When a C atom (in C12H33HfN4; bonded to 2 H, N and C; C-N 1.48 Å, C-C 1.51 Å) of reacted Hf(NEtMe)4 (turned into C12H33HfN4 (with H from the slab, on O)) on amorphous HfO2 bearing 6.7 OH groups per square nanometer (coverage 0.42 per nm²) is calculated with HSE06 ΔSCF on r2SCAN+rVV10 geometries (remark: its lab check passed, but had no case like this; one small patch, and a learned potential made the glass; other products may be lower), the C 1s BE (vs. E_vac of the adsorbate-free surface, one-point calibration to experiment) is 290.46 eV.

When Sb_i in a-SiBCN:H (8% H) (charge +2, mean over cells' lowest sites) is calculated with r²SCAN (remark: this method missed its lab check; the glass is a bond-switching model; the guest binds to a flaw of the glass in some cells; charge or spin leaves the guest in some cells), the NN distance around Sb is 2.10 Å.

We ran ωB97X-D3(BJ) on the transition state of the gas-phase protolysis MoH2Cp2 + HN(CH3)2 → MoH(N(CH3)2)Cp2 + H2 (singlet path) and found that its length of the forming H–H bond is 1.52 Å and its Mayer bond-order index for the developing H-H bond is 0.25.

When interstitial V in Ti5Si3 (P63/mcm) is calculated with optB86b-vdW on r2SCAN geometries (remark: not checked against measurements), the V defect formation energy (reference: elemental bulk V) is 2.25 eV.

When gaseous LaCl3(py) (name: trichloro(pyridine)lanthanum) is calculated with G0W0@ωB97X-D3(BJ)//ωB97X-D3(BJ) (remark: not checked against measurements), the electron binding energy of occupied level 13, numbered downward from the highest with degenerate levels taken together is 19.1 eV, the electron binding energy of occupied level 14, numbered downward from the highest with degenerate levels taken together is 21.9 eV, the electron binding energy of occupied level 15, numbered downward from the highest with degenerate levels taken together is 22.6 eV, the electron binding energy of occupied level 16, numbered downward from the highest with degenerate levels taken together is 23.2 eV, the electron binding energy of occupied level 17, numbered downward from the highest with degenerate levels taken together is 25.6 eV and the electron binding energy of occupied level 18, numbered downward from the highest with degenerate levels taken together is 26.0 eV.

When the second intermediate in the aqueous cleavage of the Si-Si bond of Si(OH)3-SiH2SiH3 (a cluster model of silicon) by water (3 further explicit waters, in pure water, associative path; at this point: with the bond broken and a new group on the center) is calculated with B3LYP-D4/C-PCM, the length of the Si–Si bond to the leaving group is 4.416 Å.

When MoO2Br adsorbed on Si-terminated Mo3Si(110) precovered with 11.8 O per nm² (1.35 nm² cell) is calculated with optB88-vdW//rev-vdW-DF2 (remark: the same calculation in rev-vdW-DF2 missed its lab check on clean surfaces; the surface itself rearranges; the layer rearranges into a higher form than its reference, and a lower one may exist; the layer has a lower arrangement that the search missed; the clean surface was searched harder than the layer), the adsorption energy difference from the bare surface (positive if weaker) is 0.48 eV.

When H interstitial close to the Si(110)/SiO2 interface (3.0 Å into the amorphous SiO2 from interface 2, bonded to 1 O at charge +1, bonded to 1 Si at charge -1) is calculated with HSE06 (remark: one site in one model; a metastable level; its rebonding leaves an atom further out short of a bond; the H stays a proton, with its electrons on the stack's own atoms; its depth differs with its charge; this method missed its lab check), the ε(0/-1) − E_VBM, Si is 1.11 eV, the separation of the Si conduction-band bottom from the 0/-1 charge-state transition level, E_CBM − ε is 0.02 eV, the defect level (0/-1) above E_V of a-SiO2 is 4.70 eV and the E_c − E(0/-1), amorphous SiO2 is 2.77 eV.

We ran HSE06 on r2SCAN geometries on germanium interstitial in amorphous ZrO2 (mean over cells' lowest sites) (remark: not checked against measurements; a learned potential made the glass) and found that its trap level E_t − E_v (2+/4+) is 3.07 eV.

We ran DD-PBE0 on HSE06 geometries on Na on Zn's site next to S on O's site in wurtzite ZnO (P63mc) (charge 0, spin 1/2, about C3v symmetry, nucleus: S with 3 Zn at 2.28 Å and 1 Na at 2.60 Å, part of the defect and with the most spin) (remark: this charge is never the stable one; the isotropic part lacks core polarization) and found that its ³³S Fermi contact hyperfine coupling is 10.6 MHz and its dipolar part T of the ³³S hyperfine tensor (A∥ = A_iso + 2T) is 64.6 MHz.

We ran HSE06 on r2SCAN geometries on an O atom (bonded to 2 Ga and 1 Zn; 3.45 Å from the defect) at an O vacancy holding one H (charge -1; as H on metal; the missing O was bonded to 2 Ga and 1 Zn; nearest metals Ga at 1.5 Å, Ga at 1.7 Å, Zn at 2.3 Å, Ga at 3.2 Å and Ga at 3.3 Å) in amorphous In-Ga-Zn-O (In:Ga:Zn = 1:3:2) (remark: such values missed their lab check; a learned potential made the glass; metals trap two of the electrons, and in HSE06 such forms are almost never as stable as charge +1) and found that its C_Q (e²qQ/h) of ¹⁷O is 4.33 MHz.

We ran rev-vdW-DF2 on Si2H6(ads) → SiH3SiH2(ads) + H(ads) on Mo(321) at a F precoverage of 10.8 nm⁻² (1.11 nm² cell) (remark: not checked against measurements; an adsorbate has partly split; an adsorbed state may be short-lived; it may split as it lands) and found that its energy of reaction with all species adsorbed separately is 0.01 eV.